Simulation summary

DFT-r2SCAN gives tetragonal TaMo3 (P4/mmm) a mean Fermi velocity of 7.038 10⁵ m/s.
DFT-PBEsol predicts that ZrTiW2N4 (I-4m2) (on the lattice of ZrTiNb2N4) has a calculated band gap of 0.0 eV.
PW91 predicts that cubic ZrPtGe (F-43m) (-3% uniaxial strain along [110], other dimensions held) has an energy relative to the unstrained cell of 13.57 meV/atom and a uniaxial stress, positive in tension of -7.393 GPa.
DFT-PBE gives CaAl2Si2-type BaCd2As2 (P-3m1) an energy of formation of -0.6 eV per atom.